## gallium mononitride, Li at the Ga position adjacent to Mn at the Ga position (LiGa–MnGa), charge -2, Cs symmetry, local vibrational mode: the 6th highest of 8, in a phonon gap
r²SCAN results
kinetic energy distribution (KED) fraction for the Li atom in the defect: 0.31
fractional contribution to the mode's kinetic energy from the larger contributor of 2 nitrogen atoms 2.01 Å from the defect's lithium: 0.19
fraction of the mode's kinetic energy on an N atom 2.01 Å from the defect's Li (smaller fraction of 2 such atoms): 0.17
mode KE fraction on one nearby Ga: 0.07
polar angle θ of the displacement relative to c (defect Li): 88 degrees

## perovskite-type CaTiO₃/CaZrO₃ superlattice with (111) interfaces, P21/c symmetry, 1/1 cation layers per period, zero-stress geometry, a ≤ b ≤ c in pseudocubic notation, single-domain state at constant strain and 0 K
GGA-PBEsol results
remark: the same calculation in r2SCAN+rVV10 missed its lab check; r2SCAN+rVV10 overestimates undoped CaTiO3's permittivity
mean static relative permittivity: 62.7
static dielectric constant along the stacking direction: 61.4
ε_a(0): 70.9
ε_b(0): 58.7
static permittivity parallel to the c axis: 58.7

## TaN (P-6m2), free-standing 0.72 nm thick (0001) film, 5 atomic layers, both faces Ta-terminated, with 6.7 F atoms/nm² adsorbed in an ordered layer on the top face
r²SCAN results
remark: this method missed its lab check on elements' work functions; magnetic here, unlike the bulk, perhaps spuriously; not relaxed again in its lowest spin state
WF (avg. of top and bottom faces): 4.84 eV

## amorphous 1:3:6 indium-gallium-zinc oxide, O atom (bonded to 1 Ga and 2 Zn; 3.00 Å from the defect) at an O vacancy (charge +2; the missing O was bonded to 1 Ga and 3 Zn; nearest metals Zn at 2.0 Å, Zn at 2.0 Å, Ga at 2.2 Å, Zn at 2.8 Å and Ga at 3.0 Å)
LAK on r2SCAN geometries results
remark: such values missed their lab check; a learned potential made the glass; includes a lasting rearrangement of the glass; the sign means little, as η is near 1
¹⁷O quadrupolar coupling constant C_Q: -3.90 MHz

## gas-phase dissociative ionization e⁻ + TePhCl → TePh + Cl⁺ + 2 e⁻
PBE0-D3(BJ)//ωB97X-D3(BJ) results
remark: not checked against measurements
thermochemical threshold at 0 K: 15.56 eV

## α-cristobalite SiO₂(101) with a single-silanol density of 4.9 nm⁻², band of the symmetric Si-C stretch of CH3 bonded to Si (one mode per cell) at the reacting site after the step Hf-O-H* + SiMe3(NMe2) → Hf-O-SiMe3* + HNMe2 (earlier: HfCl4 binds at O-H and loses Cl as HCl, then H2O replaces the grafted group's Cl with OH, releasing HCl (three times)), cell area 1.6 nm²
GGA-PBEsol results
remark: not checked against measurements; another conformer than in r2SCAN+rVV10; a dipole slope is far from the other methods'; the product may have lower forms
IR band intensity per simulation cell (electric field along the surface normal): 0.0 km/mol

## single W adatom on a 1-ML pseudomorphic Ru overlayer on Mo(110)
transition-state theory on RPBE results
remark: not checked against measurements; probably depends on the cell's size; the added element's arrangement is assumed; the prefactor is assumed, and may be tenfold off
single-path rate of place exchange between adatom and surface atom at 25 °C: 330000 s⁻¹
single-path rate of place exchange between adatom and surface atom at 100 °C: 1.2e+07 s⁻¹
single-path rate of place exchange between adatom and surface atom at 250 °C: 7.9e+08 s⁻¹
single-path rate of place exchange between adatom and surface atom at 400 °C: 8.5e+09 s⁻¹

## Ti2AlC (P63/mmc), Rh migration by the interstitial mechanism
optB86b-vdW on r2SCAN geometries results
remark: not checked against measurements
activation energy for migration within the (001) plane: 0.51 eV
upper bound on the 3D migration barrier: 7.74 eV
solution energy at the highest saddle point, relative to bulk Rh: 0.34 eV

## aqueous conversion of [Ce(NO2)(H2O)7]²⁺ (distorted capped square antiprismatic, doublet, ligand bound by 2 O) to [Ce(NO2)(H2O)8]²⁺ (tricapped trigonal prismatic, doublet, ligand bound by 1 N), balanced by liquid water; ligand, in any protonation state: nitrite
r2SCAN-D4/SMD//B3LYP-D4 with no outer waters results
remark: not checked against measurements; Ce's f orbital was held fixed, which can move it by several kJ/mol
standard Gibbs free energy change at 25 °C: 17.1 kJ/mol

## a-SiO₂/(-201) β-Ga₂O₃ heterostructure, O atom (bonded to 1 Si at 1.59 Å and 1 Ga at 1.81 Å with an angle of 137°; 3.1 Å from the defect's centre; 1.1 Å into the amorphous SiO2 from the interface) at interstitial H (charge -1; 1.1 Å into the β-Ga2O3 from the interface) in a stack
r2SCAN ΔSCF on HSE06 geometries results
remark: atoms' shifts narrowly missed their lab check; one small model of the interface; includes a wider rearrangement of the stack; a lower structure may be missing; includes this model's interface dipole
core-level O 1s binding-energy shift relative to the mean line inside the β-Ga₂O₃ without the defect: -0.59 eV

## the gas-phase dissociative electron attachment e⁻ + AcOnBu → CH3CH2CH2CH2OCO + CH3⁻, parent molecule: butyl acetate
CCSD(T)//ωB97X-D3(BJ) results
remark: not checked against measurements
thermochemical threshold at 0 K: 3.94 eV

## formation of [La(C₆H₄O₂)₂(H₂O)₅]⁻ from [La(C₆H₄O₂)(H₂O)₇]⁺ and C₆H₄O₂²⁻ in aqueous solution with release of 2 H₂O, ligand, in any protonation state: catecholate
ωB97M-V/SMD//B3LYP-D4 with no outer waters results
remark: this method missed its lab check; the method's mean absolute error on like measurements is 9.3 log units
log K for binding at 25 °C: 15.0
standard Gibbs free energy of reaction at 25 °C: -85.9 kJ/mol

## pristine Ir(111), ordered monolayer of the phosphonic acid C6H2F5O3P (R-PO(OH)2 → RPO3H* + ½ H2, R = pentafluorophenyl)
r2SCAN+rVV10 on rev-vdW-DF2 geometries results
remark: this kind of calculation missed its lab check
grafting density giving the lowest per-molecule energy (of 2.62, 3.14 and 3.93): 3.93 molecules/nm²

## molybdenum mononitride (Pnma), vacancy-assisted Na migration, replacing molybdenum, paired with a molybdenum vacancy, with b < c < a
r²SCAN results
remark: not checked against measurements; the perfect host can distort, which makes this less sure; a structure wasn't relaxed in its final electronic state; activation energies built on it missed their lab check
migration energy along [010]: 2.77 eV
upper bound on E_m for in-plane migration in (100): 2.83 eV
upper bound on the 3D migration barrier: 3.30 eV
E_saddle,max (solute hops) − E_min (solute–vacancy pair): 1.45 eV

## amorphous ternary oxide containing indium and zinc in a mole ratio of 5 to 1, O atom (neighbours Zn at 1.99 Å (which has 4 O), In at 2.11 Å (6 O), In at 2.12 Å (5 O); 3.23 Å from the defect) at an O vacancy (charge 0; the missing O was bonded to 3 In and 1 Zn; nearest metals In at 2.0 Å, In at 2.2 Å, In at 2.5 Å, Zn at 3.3 Å and In at 3.5 Å), broadening of 1 eV, energy axis shifted so the ZnO peak matches experiment
LAK with a full core hole on r2SCAN geometries results
remark: such values missed their lab check; a learned potential made the glass; it may ionize in a larger cell
leading-edge position of the O K-edge XAS at σ_abs = 0.25 Mb: 531.07 eV
O K-edge XAS centroid (528–548 eV): 538.33 eV
O K-edge XANES peak energy (peak 1 of 4): 532.7 eV
energy of the 2nd of 4 maxima in the oxygen K-edge X-ray absorption spectrum: 538.5 eV
position of the 3rd of 4 oxygen K-edge X-ray absorption peaks: 542.4 eV
energy position of peak 4 of 4 in the O K-edge X-ray absorption near-edge structure: 544.8 eV

## amorphous ternary oxide containing indium and gallium in a mole ratio of 1 to 2, O atom (neighbours Ga at 1.82 Å (which has 4 O), Ga at 1.89 Å (5 O), Ga at 1.99 Å (5 O); 2.56 Å from the defect) at interstitial H (charge -1; as H on metal; nearest metals Ga at 1.5 Å, Ga at 2.5 Å, Ga at 3.0 Å, Ga at 3.1 Å and Ga at 3.3 Å)
r²SCAN results
remark: not checked against measurements; a learned potential made the glass; usually not the lowest form at this charge; without the cell's charged background, about 0.2 eV higher per unit of positive charge; with the core hole its sign may differ
initial-state contribution to the O 1s binding energy shift from the average over O atoms in the defect-free film: -0.43 eV
initial-state O 1s core-level binding energy shift relative to the same atom in the defect-free structure: -0.60 eV